DFT results

| Compound | Space group | Functional | E_f [eV per atom] |
|---|---|---|---|
| Bi2Cu5B4O14 | P-1 | r²SCAN | -1.60 |
| La4Se2Br3 | P-3m1 | r²SCAN+rVV10 | -2.04 |
| SrPd2In5 | Immm | r²SCAN | -0.56 |
| Li2Pd3Sn2 | R3m | r²SCAN+rVV10 | -0.60 |
| Rb2Pb2Se3 | P2_1/c | r²SCAN+rVV10 | -0.94 |
| Li3Zn(CO3)(PO4) | P2_1 | r²SCAN | -2.16 |
| SrPbGeO5 | C2/c | r²SCAN | -1.95 |
| Hf2Bi | I4/mmm | r²SCAN | -0.14 |